Calculated properties

Q: What does MACE-MPA-0 (machine-learned potential) give for delafossite CuGaO2 (space group R-3m) (-0.8% uniaxial strain along [0001])?
A: The energy relative to the unstrained cell is 0.779 meV/atom and the uniaxial stress, positive in tension is -2.719 GPa.

Q: What does PBEsol+D3 give for ZnIn₂SnO₆ (space group R3) (uniaxially strained by +2.4% along [0001], zero transverse strain)?
A: The energy relative to the unstrained cell is 4.736 meV/atom and the uniaxial stress, positive in tension is 4.688 GPa.

Q: What does SevenNet-0 (machine-learned potential) give for AgCuCdSiSe4 (space group I-4) (+1.2% uniaxial strain along [110])?
A: The energy relative to the unstrained cell is 0.459 meV/atom and the uniaxial stress, positive in tension is 0.493 GPa.

Task: estimate the r2SCAN meta-GGA result for PbSe₂ (lead diselenide) (space group I4/mcm) (+1.5% biaxial strain parallel to (001)).
Answer: energy relative to the unstrained cell 3.643 meV/atom and mean in-plane stress, positive in tension 1.422 GPa

Task: estimate the r2SCAN+rVV10 result for Sc₂PbTiO₆ (space group R3) ((0001) in-plane biaxial strain of +3.6%, no out-of-plane cell relaxation).
Answer: energy relative to the unstrained cell 39.28 meV/atom and mean in-plane stress, positive in tension 13.13 GPa

Task: estimate the PET-OMat-S (machine-learned potential) result for Si3C (space group P-4m2) (+0.8% biaxial strain in the (001) plane).
Answer: energy relative to the unstrained cell 1.044 meV/atom and mean in-plane stress, positive in tension 1.327 GPa

Task: estimate the PET-OMAD-S (machine-learned potential) result for SrPb₃S₄ (space group R3̄m) (uniaxial strain ε = -1% along [11̄00]).
Answer: energy relative to the unstrained cell 0.401 meV/atom and uniaxial stress, positive in tension -0.492 GPa

Q: What does GGA-PBEsol give for In3Al2N2P3 (space group R3m) (+1.2% uniaxial strain along [1-100])?
A: The energy relative to the unstrained cell is 0.915 meV/atom and the uniaxial stress, positive in tension is 1.255 GPa.